DFT results

With DD-PBE0 on HSE06 geometries, we obtain for C replacing Al in alpha-aluminum oxide (charge 0, spin 1/2, about C3 symmetry, nucleus: Al with 6 O at 1.83 to 1.97 Å, 2.95 Å from the atom with the most spin, mean of 3 alike) a ²⁷Al CQ of 5.62 MHz and an atomic spin population (Voronoi partitioning) of 0.003 electrons.